Crystal; Symmetry; Case; Theory; Remark; Formation energy per atom [eV atom⁻¹]; observed
Co2TbP2; P4/nmm, #129; -; PBE; -; -1.0; -
SiC; P3m1; -; PBE; -; 0.5; SiC (3C, F-43m): formation enthalpy = -62.7 kJ/mol (298 K)
SnNiCuIn; Pmm2, #25; -; PBE; doubtful: it includes the strain energy of another functional's geometry; 0.0; -
Co4Rh11Y5C4; P4/mmm, #123; -; PBE; -; -0.4; -
Ga2ZnGeO6; P-6m2, #187; -; PBEsol; -; -1.6; -
SnMn3; P6_3/mmc, #194; magnetic ordering: ferromagnetic; AM05; -; 0.1; -
AlAsS4; Cmmm, #65; -; SevenNet-0 (machine-learned potential); doubtful: it relaxed to a cell whose proportions differ from the given one's by over 8%; -0.2; -
MoNb3S7Se; P3m1, #156; -; PET-OMat-S (machine-learned potential); doubtful: it includes the strain energy of another functional's geometry; -0.9; -